First-principles data

DD-RSH-CAM gives a substitutional Nb atom (Nb(Si)) in diamond cubic Si in Fd-3m a full width at half maximum of the emission band at room temperature for hole capture at charge -1 of 0.20 eV. ωB97M-V/SMD//B3LYP-D4 predicts that TS2 for Hf–O cleavage in Hf(OH)₃-OHf(OH)₃ (HfO₂ cluster model) by HF + H₃O⁺ in water (3 further explicit waters, etchant at 1 mol/L, its parts already together, a path on which the metal first binds the new group; at this point: Hf-O breaks) has a Wiberg bond index of the Hf–O bond to the leaving group of 0.12. HSE06 on r²SCAN geometries predicts that the O atom (of those within 4 Å) whose 1s level changes most at interstitial H (charge -1) in a-InGaZnO (In:Ga:Zn = 1:1:4) (remark: such values missed their lab check; a learned potential made the glass; some sites include a lasting rearrangement of the glass; most sites probably have a lower form) has a ¹⁷O C_Q magnitude (mean of the 5 sites with 1 In and 3 Zn neighbors) of 2.95 MHz. r²SCAN on r²SCAN+rVV10 geometries gives the reaction La-O + H2 → La-H + H-O of one molecule with one La-O bond in a-La₂O₃ (avg. over 3 typical bond sites) (remark: the same calculation in r2SCAN+rVV10 missed its lab check on reaction energies; a learned potential made the glass; the search is unsure in glasses with a metal; many such bonds gave no path; at some sites the attacked bond doesn't fully break; the product is barely a minimum; at some sites it includes a lasting rearrangement of the glass) a ΔE_rxn (vs. free molecule + empty glass, negative = favourable) of 0.71 eV.